DFT-r2SCAN run on Ga2GeMgN4 (103) in I-42m, tetragonal finished: surface energy = 2.34 J/m^2
DFT-r2SCAN run on Ba5Bi2O2 (210) in P4/mmm, tetragonal finished: surface energy = 0.49 J/m^2
r2SCAN+rVV10 run on In2NiTb in Cmcm, orthorhombic finished: K_0 = 94 GPa
DFT-r2SCAN run on Na3Ba2Si2 in C2/m finished: density = 2.58 g cm⁻³, energy relative to competing phases = 138 meV per atom, cohesive energy of the solid = 2.54 eV atom⁻¹, N(E_F) = 0.52 per eV per atom